First-principles data

Ga-substituted SiGe (F-43m, 3.12% Ga occupancy on the Si site, 7.3×10²⁰ cm⁻³), ordered alloy, periodically repeated neutral dopants, lattice constants fixed at the undoped r2SCAN values, no SOC; r²SCAN (remark: not checked against measurements); Fermi energy below the valence band edge for jellium doping of the pure host to the same hole density 0.295 eV
B-substituted SiGe (F-43m, 1.56% B occupancy on the Si site, 3.7×10²⁰ cm⁻³), ordered alloy, periodically repeated neutral dopants, lattice constants fixed at the undoped r2SCAN values, no SOC; TASK on r2SCAN geometries (remark: not checked against measurements); Fermi energy below the valence band edge for jellium doping of the pure host to the same hole density 0.213 eV
Mg-substituted GaAs (F-43m, 1.56% Mg occupancy on the Ga site, 3.4×10²⁰ cm⁻³), periodic dopants in the neutral charge state, lattice vectors of the r2SCAN-relaxed undoped host, spin-orbit effects omitted; TASK on r2SCAN geometries (remark: not checked against measurements); Fermi energy below the valence band edge for jellium doping of the pure host to the same hole density 0.151 eV
cubic SiC (3C, F-43m) with 3.12% of the silicon atoms replaced by gallium (1.5×10²¹ cm⁻³), periodic dopants in the neutral charge state, lattice vectors of the r2SCAN-relaxed undoped host, spin-orbit effects omitted; r²SCAN (remark: not checked against measurements); valence band maximum minus Fermi energy for the pristine crystal with an equal number of holes in the rigid-band picture 0.159 eV; density of states at the Fermi energy for a rigid-band model of the pristine host with equal hole density 1.3e+22 per eV per cm³
InP (F-43m) with 6.25% of the In atoms replaced by Cd (1.2×10²¹ cm⁻³), periodic dopant array, charge state q = 0, cell fixed to the undoped r2SCAN+rVV10 lattice, no SOC; HSE06 on r2SCAN geometries (remark: not checked against measurements); Fermi energy below the valence band edge for jellium doping of the pure host to the same hole density 0.289 eV
SiGe (F-43m) with 6.25% of the Si atoms replaced by Tl (1.5×10²¹ cm⁻³), ordered alloy, periodically repeated neutral dopants, lattice constants fixed at the undoped r2SCAN values, no SOC; TASK on r2SCAN geometries (remark: not checked against measurements); Fermi energy below the valence band edge for jellium doping of the pure host to the same hole density 0.499 eV
Si-substituted GaAs (F-43m, 3.12% Si occupancy on the As site, 6.9×10²⁰ cm⁻³), periodic dopants in the neutral charge state, lattice vectors of the r2SCAN-relaxed undoped host, spin-orbit effects omitted; HSE06 on r2SCAN geometries (remark: not checked against measurements); Fermi energy below the valence band edge for jellium doping of the pure host to the same hole density 0.232 eV
GaAs (F-43m) with Be on 3.7% of the Ga sites (8.1×10²⁰ cm⁻³), periodic array of neutral dopants, at the undoped r2SCAN lattice, no spin-orbit coupling; r²SCAN (remark: not checked against measurements); valence band maximum minus Fermi energy for the pristine crystal with an equal number of holes in the rigid-band picture 0.251 eV; density of states at the Fermi energy for a rigid-band model of the pristine host with equal hole density 5.1e+21 per eV per cm³
Ge-substituted InP (F-43m, 3.12% Ge occupancy on the P site, 6.1×10²⁰ cm⁻³), periodic dopant array, charge state q = 0, cell fixed to the undoped r2SCAN+rVV10 lattice, no SOC; HSE06 on r2SCAN geometries (remark: not checked against measurements); valence band maximum minus Fermi energy for the pristine crystal with an equal number of holes in the rigid-band picture 0.182 eV; density of states at the Fermi energy for a rigid-band model of the pristine host with equal hole density 5.1e+21 per eV per cm³
substitutionally doped 2H-MoTe2 (P63/mmc, Nb on Mo, site fraction 12.5%, N_Nb = 1.6×10²¹ cm⁻³), ordered uncharged dopants in a bulk layered crystal, r2SCAN+rVV10-optimized lattice of the undoped material, spin-orbit effects ignored; r2SCAN on r2SCAN+rVV10 geometries (remark: not checked against measurements); valence band maximum minus Fermi energy for the pristine crystal with an equal number of holes in the rigid-band picture 0.226 eV; density of states at the Fermi energy for a rigid-band model of the pristine host with equal hole density 2.1e+22 per eV per cm³
Zn-substituted GaAs (F-43m, 3.12% Zn occupancy on the Ga site, 6.9×10²⁰ cm⁻³), periodic dopants in the neutral charge state, lattice vectors of the r2SCAN-relaxed undoped host, spin-orbit effects omitted; LAK on r2SCAN geometries (remark: not checked against measurements); valence band maximum relative to the Fermi level 0.214 eV; E_CBM − E_F 1.599 eV
Ga-doped Ge (Fd-3m, 3.4×10²⁰ cm⁻³, 0.781 at.% substitutional Ga), neutral dopants in a periodic supercell, undoped r2SCAN lattice parameters, without SOC, CBM taken at L; TASK on r2SCAN geometries (remark: not checked against measurements); valence band maximum minus Fermi energy for the pristine crystal with an equal number of holes in the rigid-band picture 0.235 eV; density of states at the Fermi energy for a rigid-band model of the pristine host with equal hole density 2.3e+21 per eV per cm³